compound	symmetry	theory	average vibrational frequency of the rubidium atoms [cm⁻¹]	average vibrational frequency of the bismuth atoms [cm⁻¹]	average vibrational frequency of the oxygen atoms [cm⁻¹]
Rb3BiO3	P213	r²SCAN	84	106	312